Computed values

crystal, space group, case, method, remark, result
amorphous indium gallium zinc oxide with an atomic ratio of In:Ga:Zn = 10:1:1, -, "Ga atom (bonded to 4 O; 3.89 Å from the defect) at an O vacancy (charge +2; the missing O was bonded to 4 In; nearest metals In at 2.1 Å, In at 2.4 Å, In at 2.4 Å, In at 2.7 Å and In at 3.6 Å)", r2SCAN, "not checked against measurements; a learned potential made the glass; without the cell's charged background, about 0.2 eV higher per unit of positive charge; with the core hole its sign may differ", "ΔEB(Ga 1s, initial state) with respect to the pristine-film Ga average 0.14 eV; initial-state Ga 1s core-level binding energy shift relative to the same atom in the defect-free structure 0.26 eV"
zinc-blende GaAs, F-43m, "O on As's site next to a vacancy of As, net spin 0 μB at charge 0 and 1 μB at charge -1", DD-r²SCAN + one-dimensional multiphonon theory with HSE06 coupling, "one charge is never the lowest (negative U); the same atoms are lower as another defect; such values missed their lab check badly, and real capture can be far faster", "direct non-radiative multiphonon capture cross-section for electrons at 300 K, defect initially in charge state 0 1e-15 cm²"
wurtzite ZnO, -, "Zn-site Ru, total magnetization (μB): 0 for q = +2, 1 for q = +1, metastable minimum for q = +1", HSE06, -, mass-weighted atomic displacement between the relaxed +2 and +1 charge states 2.73 amu^½ Å; maximum displacement of any atom between the q = +2 and q = +1 geometries 0.23 Å
C, Fd-3m, "Mg on C's site next to interstitial H, in its lowest form at each charge", r2SCAN, the spin is unsure, "relaxation volume for q = +1, EF at the VBM 13.3 Å^3; ΔV_rel (q = +1, EF = EC) 14.1 Å^3; change in formation energy per unit tensile biaxial strain in the (001) plane for charge state +1 with the Fermi level at the valence band maximum -668 meV/%; rate of change of the formation energy with uniaxial-stress tensile strain along [110], q = +1, Fermi energy at the valence band edge, lowest value over orientations -358 meV/%; strain coefficient of the formation energy (tension positive) for uniaxial loading along [110] with free lateral relaxation, most positive over orientations, charge +1, Fermi level at EV -301 meV/%"
reaction H₂* → 2 H* on Si-terminated TaSi₂(101̄2) precovered with 5.2 Cl per nm², -, supercell area of 1.53 nm², harmonic transition-state theory on rev-vdW-DF2, this method missed its lab check on clean surfaces' barriers, "log10 kf(200 °C) in s⁻¹ 8.0; log10 kf(300 °C) in s⁻¹ 8.3; log10 kf(400 °C) in s⁻¹ 8.5; log10 of the reverse rate constant in s⁻¹ at 300 °C, per site at unit coverages 8.0; log10 γ (reaction probability per gas-phase collision with the surface, no blocking by the layer, 300 °C) -3.2"
polar orthorhombic (Pca21) ZrO₂ with Se on 1.56% of the anion sites, -, "Zr₃₂O₆₃Se cell at zero stress, most favorable ferroelectric switching path found without constraints in 32 formula units", HSE06 on r²SCAN+rVV10 geometries, not checked against measurements, switching barrier Eb 42.2 meV per formula unit
gaseous Ta((CH3)3CN)(N(CH3)2)2(SiHCl2), -, -, ωB97X-D3(BJ), -, total dipole moment 4.56 D
Ru, "Fm3̄m, No. 225", "tensile loading in the [221] direction, uniaxial stress state", r2SCAN, past the first instability in r2SCAN, true stress at 17.5% tensile strain 40.8 GPa
amorphous indium gallium zinc oxide with an atomic ratio of In:Ga:Zn = 2:3:1, -, "In atom (bonded to 5 O and 1 H; to 6 O without the defect; 2.03 Å from the defect) at an O vacancy holding two H (charge 0; as two H on metals; the missing O was bonded to 1 In, 2 Ga and 1 Zn; nearest metals Ga at 2.0 Å, Ga at 2.2 Å, In at 2.3 Å, Zn at 2.8 Å and Ga at 3.4 Å)", r2SCAN, "such values missed their lab check, which had only other elements; a learned potential made the glass", indium-115 quadrupolar coupling C_Q 255 MHz; asymmetry parameter η of the electric field gradient tensor 0.15
clean (100) surface of TiN, -, "surface Ti atom (bonded to 5 N, and to Cl of the adsorbate; 0.1 Å below the adsorbate-free surface's top heavy atom; one of 2 alike) beside intact adsorbed SiMe2Cl2, θ = 0.86 nm⁻²", PBEsol ΔSCF on r²SCAN+rVV10 geometries, "its lab check passed, but had no case like this; partly dissociated, with a bond stretched by over 18%; at best metastable, as a reacted form is lower", Ti 2p3/2 chemical shift referenced to the substrate's own Ti 2p3/2 line 0.05 eV
an O vacancy with added H near the interface of amorphous Al2O3 on amorphous In3GaZn2O8, -, 5.2 Å into the amorphous Al2O3 from interface 1, HSE06, one site in one model; the defect moves or rebonds away from this site; a lower state of another sort isn't counted; a lower structure may be missing; the passivant doesn't stay bonded at the defect; includes a wider rearrangement of the stack; not checked against measurements, "passivation reaction energy at the midgap Fermi level of amorphous In₃GaZn₂O₈, chemical potential set by H₂ molecules (negative if exothermic) -2.05 eV"
the aqueous cleavage of the Si-N bond of Si(NHSiH3)(NH2)2-NHSiH3 (a cluster model of silicon nitride) by H2F3⁻, -, "3 further explicit waters, etchant at 1 mol/L, associative path", ωB97M-V/SMD//B3LYP-D4, this method missed its lab check, "ΔE(IM3, adduct) relative to separated reactants -168.9 kJ mol⁻¹; ΔE_elec of hydrogen-transfer TS4 relative to infinitely separated reactants -129.6 kJ mol⁻¹; electronic energy of the fourth intermediate (an adduct) with respect to the isolated reactants -131.1 kJ mol⁻¹; TS5 (H transfer) ΔEel vs. infinitely separated reactants -116.2 kJ mol⁻¹; ΔE_elec(separated reactants → adduct IM5) -134.1 kJ mol⁻¹; electronic energy of the sixth transition state relative to the separated reactants, Si-N breaks -119.7 kJ mol⁻¹"
reaction Rh(EtCp)(cod)* → Rh(cyclo[CCH2CH2CHCHCH2CH2CH])(EtCp)* + H* on Rh(100), -, "cod: 1,5-cyclooctadiene", harmonic transition-state theory on r²SCAN+rVV10//rev-vdW-DF2, "the same calculation in rev-vdW-DF2 missed its lab check on barriers; an adsorbed state has a lower form, perhaps behind a barrier; the path may rise further; only an estimate, as no saddle converged; further bonds break past the saddle", log10 kf(200 °C) in s⁻¹ 11.3; log10 kf(300 °C) in s⁻¹ 11.5; log10 kf(400 °C) in s⁻¹ 11.6
Si(110) covered with hydrogen except at the reacting site, -, "band of the antisymmetric Ge-H stretch of GeH3 bonded to Ge (2 modes per cell) at the reacting site after the step Ge2H6(g) → GeH3* + GeH3* (at two bonded surface atoms (bare Ge and bare Ge)), 1.3 nm² surface cell", rev-vdW-DF2, the product may have lower forms, average bond length for the stretching mode 1.544 Å
gas-phase dissociation Hf(OMe)4(PMe3) → Hf(OMe)4 + PMe3, -, -, r²SCAN-D4//ωB97X-D3(BJ), not checked against measurements, 0 K bond dissociation energy 0.52 eV
MgO, "Fm3̄m, No. 225", "missing O atom, spin-polarized, total moment 1 μB at charge state +1 and 0 μB at charge state 0", DD-r²SCAN, such values missed their lab check, emission linewidth at 0 K for electron capture by the +1 charge state 0.70 eV; emission FWHM at 0 K for hole capture in charge state 0 0.72 eV
solid Ga₂O₃, C2/m, etch reaction 1/2 Ga2O3(s) + 3 HCl(g) + 2 N2H4(g) → GaCl3(N2H4)2(g) + 1.5 H2O(g), r²SCAN+rVV10, -, net reaction energy per atom removed -2.50 eV
gaseous SiCl2(OiPr), -, name: dichloro(isopropoxo)silicon, binary-encounter-Bethe (BEB) theory on G0W0 levels//ωB97X-D3(BJ), this method missed its lab check, peak electron-impact total ionization cross section (TICS) 19.7 Å²
isolated Au adatom on a 1T-SnS₂ monolayer, -, -, HSE06//r²SCAN+rVV10, the same calculation in r2SCAN+rVV10 missed its lab check on barriers; the program warned about an electronic state; may depend on the cell and k-mesh, lowest-barrier direction's hop activation energy 0.509 eV
bare Al(111), -, "ordered monolayer of the thiol C4H10S (R-SH → RS* + ½ H2, R = butyl), 4.84 molecules per nm², 1 per cell", rev-vdW-DF2, -, "total number of gauche linkages in the tails 0 per cell; number of adsorbate–surface bonds averaged over the molecules 2 per molecule; avg. bond length, adsorbate S to substrate Al 2.45 Å"
otherwise uncovered (110) surface of InP, -, "reaction C2H5* + H* → C2H6(g) (recombinative desorption) at two top atoms that face each other across a trough (In-C2H5 and P-H), 1.47 nm² supercell", r²SCAN+rVV10, not checked against measurements, "reaction energy to the separated products -0.48 eV; ΔE_rxn (adsorbed products, before desorption) -0.78 eV; energy of desorption of the gaseous product 0.29 eV"
amorphous indium gallium zinc oxide with an atomic ratio of In:Ga:Zn = 3:1:1, -, "Ga atom (bonded to 6 O; to 5 O without the defect; 2.45 Å from the defect) at interstitial H (charge +1; as a hydroxyl; nearest metals Ga at 2.4 Å, In at 2.6 Å, In at 2.7 Å, Zn at 2.8 Å and In at 3.0 Å)", HSE06 on r²SCAN geometries, such values missed their lab check; a learned potential made the glass, quadrupole interaction constant C_Q of the ⁷¹Ga nucleus -19.9 MHz
α-cristobalite SiO₂(101) slab with 4.9 single Si–OH groups per square nanometer of surface, -, "reaction O-Ta(NMe2)4* + H2O + H2O → O-Ta(NMe2)3(OH)* + HNMe2 + H2O (co-reactant's ligand exchange; following O-H* + Ta(NMe2)5 → O-Ta(NMe2)4* + HNMe2; the grafted Ta is bonded to one O of the surface), cell area 1.63 nm²", r²SCAN+rVV10, -, new Ta-O bond length in the product 1.91 Å
bare β-Si₃N₄ (101̄0) surface, -, "Cl atom (bonded to Si of the surface; one of 2 alike) of reacted ZrCl4 (split into Cl2Zr (on N and Si) and 2 × Cl (on Si)), θ = 0.76 nm⁻²", r²SCAN on r²SCAN+rVV10 geometries, other products may be lower, Cl Bader charge (ground state) -0.77 e; Bader charge of Cl with the core hole (hole charge included) 0.02 e; extra electrons in the adsorbate's Bader volumes with the core hole relative to the ground state (overestimate of charge transfer) 0.19
As replacing Al near the interface between an Al₂O₃ overlayer and cation-terminated In₀.₅Ga₀.₅As(001), -, "1.5 Å into the amorphous Al2O3 from interface 1, the upper cation-terminated (001) face of In0.5Ga0.5As against Al2O3, at a site bonded to 4 O", r2SCAN, one site in one model; includes a wider rearrangement of the stack; not converged with the cell's size; the same calculation in HSE06 missed its lab check, "effective correlation energy U (negative for negative-U behavior), charge state -1 0.03 eV"
Si₂H₆ adsorbed on the silicon-terminated (112) face of tetragonal WSi₂ already covered with 12.9 oxygen atoms per square nanometer, -, supercell area of 1.24 nm², rev-vdW-DF2, the surface itself rearranges; may include a further rebuilding of the surface, q_Bader(ads) 0.09 e; work function shift upon adsorption -0.67 eV; maximum harmonic vibrational wavenumber of the adsorbate 2184 cm^-1
GaF₃(011̄2) at its fivefold site, -, "reaction Ga* + 3 F* + 3 Htfac(g) → Ga vacancy + Ga(tfac)3(g) + 3 HF(g) (tfac = trifluoroacetylacetonate) at a top Ga atom (originally bonded to 5 F), 2.01 nm² supercell", r²SCAN+rVV10, this method missed its lab check on which materials etch, net reaction energy per atom removed 3.34 eV
"(Ca, Si) co-doped layered hexagonal GaN with 8.33% Ca and 8.33% Si on the cation sites, layers held flat", -, "Ga₄₀Ca₄Si₄N₄₈ SQS supercell, one configuration, coherent with wurtzite (0001) at 0% biaxial strain", HSE06 on r²SCAN+rVV10 geometries, not checked against measurements, "valence-band edge referenced to that of the wurtzite film, with anion-site alignment 0.16 eV; energy of the lowest unoccupied state measured from the wurtzite film's, with the anions as the common reference 0.10 eV"
vacuum-separated Hf₀.₅Zr₀.₅O₂ (1̄11) slab containing 6 cation layers and constructed from the monoclinic structure (space group P21/c), -, "Hf and Zr in alternate planes, with 2 H2O taken up on each face, doped with 2 N for O and 1 O vacancy per 44 Å² cell, dopants in the outermost cation layer at the face with the higher vacuum level before doping", LDA on r²SCAN+rVV10 geometries, not checked against measurements; sensitive to the arrangement of H, "vacuum-level offset relative to its undoped value (high-E_vac face minus low-E_vac face, labelled prior to doping) -0.85 eV"
lone F atom on free-standing monolayer h-BN with a four-atom defect hole consisting of one N site and its three neighbouring sites, -, at the transition state for permeation, r²SCAN+rVV10, bonds of the sheet break open, total magnetic moment 1 Bohr magnetons
amorphous phase of GeO₂, -, "one He atom, at one cell's bottleneck, in a ring of 7 Ge and 7 O atoms, centred 1.95 Å from the nearest atom of the undisturbed glass, closest contact He to O 2.32 Å", rev-vdW-DF2 on r²SCAN+rVV10 geometries, not checked against measurements; a learned potential made the glass, "percolation barrier for permeation through the glass, measured from the free gas 0.49 eV; diffusion barrier (highest point on the lowest-barrier path through the glass, relative to the lowest-energy site) 0.53 eV"
wurtzite GaN, "P6₃mc, No. 186", "complex formed by Ga-site Cd and Ga-site Ca, spin-polarized, total moment 0 μB at charge state 0 and 1 μB at charge state -1", HISS, the spin is unsure; may be a broken-symmetry spin state, mass-weighted atomic displacement between the relaxed 0 and -1 charge states 2.11 amu^½ Å; maximum displacement of any atom between the q = 0 and q = -1 geometries 0.15 Å